Computed values

Task: estimate the DFT (r2SCAN) result for LaYCu2O2S2 [P4mm].
Answer: enthalpy of formation -2.25 eV/atom

Task: estimate the DFT (r2SCAN) result for TiTaMnFe [F-43m].
Answer: enthalpy of formation -0.16 eV/atom

Q: What does DFT (r2SCAN) give for Am2 Mo1 O9 Ra3 [P-3m1, No. 164]?
A: The enthalpy of formation is -2.88 eV/atom.

Task: estimate the DFT (r2SCAN) result for Ga1 Ir1 Sr1 [C2/m, No. 12].
Answer: enthalpy of formation -0.56 eV/atom

Q: What does r2SCAN+U give for GeWF6 [R-3]?
A: The enthalpy of formation is -2.42 eV/atom.

Q: What does DFT (r2SCAN) give for ZrTi6Sb6 [P6/mmm]?
A: The enthalpy of formation is -0.63 eV/atom.

Q: What does r2SCAN+rVV10 give for Ca2 Cl7 Rb3 [I4/mmm, No. 139]?
A: The enthalpy of formation is -2.57 eV/atom.

Q: What does DFT (r2SCAN) give for La1 Si4 Y2 Zn4 [Immm, No. 71]?
A: The enthalpy of formation is -0.59 eV/atom.

Q: What does r2SCAN+U+rVV10 give for Cr2 F12 Mg1 [P-1, No. 2]?
A: The enthalpy of formation is -2.60 eV/atom.

Q: What does DFT (r2SCAN) give for Cr1 Ni14 Rh1 [Amm2, No. 38]?
A: The enthalpy of formation is 0.04 eV/atom.

Q: What does DFT (r2SCAN) give for O24 P6 Sn3 W1 [R3, No. 146]?
A: The enthalpy of formation is -2.24 eV/atom.

Q: What does DFT (r2SCAN) give for Pd2 Y1 Zn5 [Immm, No. 71]?
A: The enthalpy of formation is -0.45 eV/atom.